Simulation summary

Task: estimate the binary-encounter-Bethe (BEB) theory on G0W0 levels//ωB97X-D3(BJ) result for gaseous InCl2(PH3) (name: dichloro(phosphine)indium) (remark: this method missed its lab check).
Answer: maximum of the total ionization cross section σ_ion(E) for electron collisions 16.6 Å²

Q: What does binary-encounter-Bethe (BEB) theory on Hartree-Fock orbitals with an ωB97M-V threshold give for gaseous AlOF (name: fluorooxoaluminium) (remark: this method missed its lab check)?
A: The maximum of the total ionization cross section σ_ion(E) for electron collisions is 5.44 Å².

Q: What does binary-encounter-Bethe (BEB) theory on Hartree-Fock orbitals with an ωB97M-V threshold give for gaseous GaMe2(NSi2H6) (name: (disilylamido)dimethylgallium) (remark: this method missed its lab check)?
A: The maximum of the total ionization cross section σ_ion(E) for electron collisions is 18.6 Å².

Q: What does binary-encounter-Bethe (BEB) theory on Hartree-Fock orbitals with an ωB97M-V threshold give for gaseous SeO2(OH) (name: hydroxodioxoselenium) (remark: this method missed its lab check; its ionization threshold is unsure)?
A: The maximum of the total ionization cross section σ_ion(E) for electron collisions is 6.95 Å².

Q: What does binary-encounter-Bethe (BEB) theory on Hartree-Fock orbitals with an ωB97M-V threshold give for gaseous InH3(NHMe2) (name: (dimethylamine)trihydridoindium) (remark: this method missed its lab check)?
A: The maximum of the total ionization cross section σ_ion(E) for electron collisions is 13.2 Å².

Task: estimate the binary-encounter-Bethe (BEB) theory on G0W0 levels//ωB97X-D3(BJ) result for gaseous SiMe3 (name: trimethylsilyl radical) (remark: this method missed its lab check).
Answer: maximum of the total ionization cross section σ_ion(E) for electron collisions 13.6 Å²

Task: estimate the binary-encounter-Bethe (BEB) theory on Hartree-Fock orbitals with an ωB97M-V threshold result for gaseous Cu(nacnac)(CNMe) (name: (N,N'-dimethyl-2,4-pentanediiminato)(methyl isocyanide)copper) (remark: not checked against measurements).
Answer: maximum of the total ionization cross section σ_ion(E) for electron collisions 30.0 Å² and energy of the electron-impact ionisation cross-section maximum 84 eV

Q: What does binary-encounter-Bethe (BEB) theory on G0W0 levels//ωB97X-D3(BJ) give for gaseous Si2H5Cl (name: chlorodisilane) (remark: this method missed its lab check)?
A: The maximum of the total ionization cross section σ_ion(E) for electron collisions is 12.2 Å².